First-principles data

We ran r2SCAN+rVV10 on the etch step (*Si)3SiH + I(g) → (*Si)3Si• + HI(g) (I• taking H) on Si(111) with a monolayer of H (one on each outermost Si atom) (A_cell = 1.15 nm²) and found that its change in the cell's outward dipole (after the step, with any gaseous product gone, from the surface before the step) is 0.00 e Å. When the etch step (*O)2SiF2 + COF2(g) → (*O)SiF3 + *OCOF (COF2 breaking the Si-O back bond) on F-covered SiO2(0001) (α-quartz, 9.7 F/nm²) (A_cell = 1.44 nm²) is calculated with r2SCAN+rVV10, the change in the cell's outward dipole (with the products adsorbed, from the surface before the step) is -0.11 e Å.